Simulation summary

With HSE06@PBE, we obtain for a neutral antimony-on-bismuth antisite (site 3 of 3) in a sheet of Bi3SbTe6 (20-atom simulation cell) a calculated energy separation between the highest filled and lowest empty states of 1.154 eV.